Computed values

formula, symmetry, system, functional, remark, calculated energy band gap [eV], expt.
tetragonal Ba2Ti2Fe2As4O, No. 139, "under biaxial strain of +3.6% in the (001) plane, other dimensions fixed", rev-vdW-DF2, doubtful, 0.00, "unstrained Ba2Ti2Fe2As4O (I4/mmm): band gap 0 eV (a metal, no gap)"
LiAuS2, P-1, P-1 order with 64% unlike pairs, DFT-PBE, -, 0.95, -
cubic TlO4I, No. 216, -, DFT (r2SCAN), -, 3.14, -
rhombohedral Li2TaNbO6, No. 148, under uniaxial strain of -1.2% in the [0001] direction, HSE06@PBE, -, 4.84, -